Calculated properties

| crystal | symmetry | system | method | ΔE$_{f}$ [eV] |
|---|---|---|---|---|
| Ti$_{3}$TaSi$_{8}$ | Cm | neutral Si vacancy ($\mathrm{V_{Si}}$) (site 1 of 6), 24-atom cell, from the pure elements | PET-OMat-S (machine-learned potential) | 0.57 |